Calculated properties

formula & theory & remark & thermochemical threshold energy at 0 K [eV] \\
\hline
dissociative ionization of gaseous FeCl2(CO)2 by electron impact to give FeCl2(CO) + CO⁺ + 2 e⁻ & r²SCAN-D4//ωB97X-D3(BJ) & not checked against measurements & 14.62 \\